At the r2SCAN+rVV10 level, HCHO/(2×2)-O/Ru(0001) with a quarter monolayer of hcp-site O (molecular adsorption, coverage 0.99 nm⁻²) shows a shortest bond length between an C atom of the adsorbate and an Ru atom of the surface of 2.13 angstrom, a shortest bond length between an O atom of the adsorbate and an Ru atom of the surface of 2.10 angstrom, a largest change in carbon-oxygen bond length on adsorption of 0.213 angstrom and a largest change in carbon-hydrogen bond length on adsorption of -0.016 angstrom.